Nb2F5 in Im-3m, neutral Nb interstitial, 42-atom cell, Nb-rich by MS-PBEl (remark: doubtful: it includes the strain energy of another functional's geometry) => formation energy E_f 2.80 eV
Sn2S3, neutral Sn vacancy (6-fold site) in a sheet, 30-atom cell, S-rich by WC (remark: doubtful: it includes the strain energy of another functional's geometry) => formation energy E_f 1.62 eV
Co1 Ga2 Zr1 in Cmcm, point defect Ga_Co[0], 32-atom simulation cell, with respect to the elemental phases by PET-OMat-S (machine-learned potential) => formation energy E_f 0.58 eV
C1 N4 V1 W4 in P3m1, point defect W_V[0], 40-atom simulation cell, with respect to the elemental phases by SG4 (remark: doubtful: it includes the strain energy of another functional's geometry) => formation energy E_f 2.10 eV
In2Ga2AlN5 in Cm, neutral N interstitial, 30-atom cell, from the pure elements by LAK (remark: doubtful: it includes the strain energy of another functional's geometry) => formation energy E_f 4.14 eV
Ba2Ga3Sn in Pmm2, neutral Ba vacancy (next to 10 Ga and 2 Sn), 24-atom cell, from the pure elements by hybrid DFT (HSE06) (remark: doubtful: it includes the strain energy of another functional's geometry) => formation energy E_f 2.96 eV
Al6As5Sb in R3, neutral Sb interstitial, 48-atom cell, from the pure elements by MACE-MPA-0 (machine-learned potential) => formation energy E_f 3.08 eV
Sc2Rh5CuB2 in P4/mbm, neutral Sc-on-Rh antisite (4-fold site), 40-atom cell, from the pure elements by hybrid DFT (HSE06) (remark: doubtful: it includes the strain energy of another functional's geometry) => formation energy E_f 1.96 eV
Ge2 Ni3 Zr1 in P63/mmc, point defect V_Zr[0], 36-atom simulation cell, with respect to the elemental phases by MACE-MPA-0 (machine-learned potential) => formation energy E_f 3.07 eV
Co6 S8 Sr1 in R-3, point defect V_Co[0], 30-atom simulation cell, with respect to the elemental phases by SevenNet-l3i5 (machine-learned potential) => formation energy E_f 1.29 eV
YPd3Se4 in Pm-3n, neutral Se vacancy, 32-atom cell, from the pure elements by GAM => formation energy E_f 1.37 eV
Se4 Ta1 W1 in P-6m2, point defect Se_W[0], 24-atom simulation cell, with respect to the elemental phases by DFT-LDA (remark: doubtful: it includes the strain energy of another functional's geometry) => formation energy E_f 3.90 eV
Al3 Co1 Ta2 in P63/mmc, point defect V_Al[0], 36-atom simulation cell, with respect to the elemental phases by hybrid DFT (HSE06) (remark: doubtful: it includes the strain energy of another functional's geometry) => formation energy E_f 3.39 eV
SrRh6As4 in P-6m2, neutral Rh vacancy (11-fold site), 33-atom cell, from the pure elements by hybrid DFT (HSE06) (remark: doubtful: it includes the strain energy of another functional's geometry) => formation energy E_f 1.54 eV
Mo1 Si1 in P4/nmm, point defect V_Mo[0], supercell of 32 atoms, under molybdenum-rich conditions by DFT (PBEsol) => formation energy E_f 3.50 eV
CuAlGe in F-43m, neutral Cu-on-Al antisite, 24-atom cell, from the pure elements by rSCAN (remark: doubtful: it includes the strain energy of another functional's geometry) => formation energy E_f 0.47 eV